| Crystal | Space group | Method | Result |
|---|---|---|---|
| BaAgScS3 | Pnma | DFT-r2SCAN | pressure coefficient of the band gap dE_g/dP -17.4 meV/GPa; calculated derivative of the band gap with respect to ln V 0.98 eV; calculated hydrostatic deformation potential of the lowest direct gap (dE/d ln V) 0.98 eV; bulk modulus −V(∂P/∂V) 56.5 GPa |
| Li2ZnRhF8 | Cmmm | DFT-r2SCAN | magnetic polarization J 0.088 T |
| YCoRu2Ga4 | R-3m | DFT-r2SCAN | mean Y Bader volume 15.9 Å³; mean Co Bader volume 11.8 Å³; mean Ru Bader volume 20.0 Å³; mean Ga Bader volume 14.5 Å³ |
| CeNbO4Cl | C2/m | DFT-r2SCAN | hole effective mass along the c axis 0.73 m₀ |
| Y3Mg3IrCuAg | P-6 | DFT-r2SCAN | Ag 4d orbital occupancy per atom 9.8; normalized first moment of the occupied Ag 4d projected density of states about EF -5.35 eV |
| BeIn2Se4 | I-4 | r2SCAN+rVV10 | me* 0.20 m₀ |
| Cu9SbAs2S12 | I-42m | DFT-r2SCAN | plasma frequency 0.53 eV; Fermi-surface rms average of vF 1.89 ×10⁵ m/s; ρλ 356 ×10⁻¹⁶ Ω m²; smallest principal plasma frequency 0.46 eV; ωp,max 0.56 eV; best-axis ρλ 328 ×10⁻¹⁶ Ω m² |
| Hf2ZrGa | P4/mmm | DFT-r2SCAN | CIE 1976 lightness 81; a* value 1; CIE b* 5; chroma (C*ab) 5 |